First-principles data

compound  symmetry  system  theory  remark  result
cubic Rh  Fm-3m  Cu randomly substituted for Rh, 2.9 per 100 lattice sites  DFT-PBEsol  -  ρ 12.6 g/cm³; (V − V_perfect)/V_perfect at equal number of lattice sites (uncertainty ≥ 0.5 pp) -0.3 %
non-crystalline In-Zn oxide of metal composition In:Zn = 1:2  -  O atom (of a hydroxyl; neighbours Zn at 2.07 Å (which has 5 O), In at 2.25 Å (5 O), In at 2.26 Å (4 O); H at 0.993 Å; 0.99 Å from the defect) at interstitial H (charge -1; as a hydroxyl; nearest metals Zn at 2.4 Å, Zn at 2.4 Å, Zn at 2.4 Å, Zn at 2.4 Å and In at 2.5 Å)  r²SCAN ΔSCF  a learned potential made the glass; it may ionize in a larger cell; metals trap two of the electrons, and in HSE06 such forms are almost never as stable as charge +1; without the cell's charged background, about 0.2 eV higher per unit of positive charge  oxygen 1s core-level binding energy minus its mean value in the film without defects 1.33 eV
Sc- and V-codoped o-Hf0.5Zr0.5O2 (Pca2₁), Sc at 9.38% and V at 9.38% of the cation sublattice  -  stress-free, one quasi-random Hf13Zr13Sc3V3O64 cell  r²SCAN+rVV10  -  mean Born dynamical charge of Sc 4.08 e; mean Born dynamical charge of Hf 5.31 e; mean Born dynamical charge of Zr 5.38 e; mean Born dynamical charge of V 5.59 e; mean Born dynamical charge of O -2.62 e
the gas-phase ligand exchange SiHCl3 + Ga(CH3)3 → SiCl3CH3 + GaH(CH3)2  -  -  CCSD(T)//ωB97X-D3(BJ)  not checked against measurements; its basis overbinds saddles with such heavy atoms, so the barrier is probably too low  activation enthalpy at 298 K relative to the separated reactants on the singlet surface 97.6 kJ mol⁻¹